DFT results

amorphous InGaZnO4 (cooled at 270 K/ps), O atom (bonded to 1 Ga and 3 Zn; 3.18 Å from the defect) at an O vacancy (charge +2; the missing O was bonded to 1 In, 1 Ga and 2 Zn; nearest metals In at 2.4 Å, Zn at 2.4 Å, Ga at 2.6 Å, Zn at 3.0 Å and Zn at 3.2 Å); r²SCAN (remark: such values missed their lab check; a learned potential made the glass); NQCC C_Q for ¹⁷O 2.37 MHz; quadrupolar asymmetry 0.62